Simulation summary

a free-standing (001) film of 10 cation layers cut from rutile (P42/mnm) GeO2 (2×2 cell, with 4 HF taken up on each face per 78 Å² cell) was studied in r2SCAN+rVV10 (remark: not checked against measurements), where its mean bond length in cation layer 1 (counted from the surface, mean of both faces) equals 1.803 Å, its mean bond length in cation layer 2 (counted from the surface, mean of both faces) equals 1.877 Å, its mean bond length in cation layer 3 (counted from the surface, mean of both faces) equals 1.888 Å, its mean bond length in cation layer 4 (counted from the surface, mean of both faces) equals 1.888 Å and its mean bond length in cation layer 5 (counted from the surface, mean of both faces) equals 1.887 Å.